Calculated properties

crystal, symmetry, system, method, relative energy vs. the C2 ordering with 62% heteroatomic pairs [meV per atom]
monoclinic Al3Ga4As7, "C2, monoclinic", "C2 configuration, 48% heteroatomic pairs", LDA, -0.804